{"formula": "a-Si3N4 with 4.3 NH2/nm² and 4.3 NH/nm²", "case": "reaction [C5H7O2]* + Hf(MeCp)2Me2 → Me* + [C5H7O2]Hf(MeCp)2Me (Hf(MeCp)2Me2 = dimethylbis(methylcyclopentadienyl)hafnium) at a full inhibitor layer of acetylacetone (enol) (bound by Hacac + NH2* → C5H7O2* + NH3; 3.4 per nm²), less one molecule per cell,, 1.16 nm² surface unit cell, gas-phase pressure of 10 Pa", "xc": "transition-state theory on HSE06-D3(BJ)//r2SCAN+rVV10", "remark": "not checked against measurements; from a constrained structure, not a true saddle; its edge-sharing tetrahedra may be unusually reactive; one patch of a glass that a learned potential made; the final products' energy is unknown; the slab has a lower form; with estimated vibrations", "log10 of the net rate per site in s⁻¹, ignoring competing reactions (150 °C)": -45.0, "log10 of the net rate per site in s⁻¹, ignoring competing reactions (250 °C)": -37.1, "log10 of the net rate per site in s⁻¹, ignoring competing reactions (350 °C)": -31.6}
{"formula": "OH-terminated amorphous SiO2 (4.1 OH nm⁻²)", "case": "reaction O-H* + TiCl4 → O-TiCl3* + HCl at a full inhibitor layer of acetic acid (bound by AcOH + OH* → C2H3O2* + H2O; 3.4 per nm²), 1.45 nm² surface unit cell, gas-phase pressure of 10 Pa", "xc": "transition-state theory on HSE06-D3(BJ)//r2SCAN+rVV10", "remark": "not checked against measurements; one patch of a glass that a learned potential made; the slab has a lower form; with estimated vibrations", "log10 of the net rate per site in s⁻¹, ignoring competing reactions (150 °C)": -8.0, "log10 of the net rate per site in s⁻¹, ignoring competing reactions (250 °C)": -6.6, "log10 of the net rate per site in s⁻¹, ignoring competing reactions (350 °C)": -5.6}